Simulation summary

compound & method & remark & energy in the hcp hollow less that in the fcc hollow [eV] \\
\hline
lone Mo atom adsorbed on Ir(111) with both in-plane lattice constants expanded by 3% & r²SCAN+rVV10 & the program warned about an electronic state & -0.213 \\
single Mo adatom on one pseudomorphic layer of Co grown on Ru(0001) & GGA-PBEsol & the added element's arrangement is assumed & -0.428 \\
individual W atom on the (111) surface of Au & r²SCAN+rVV10 & - & 0.036 \\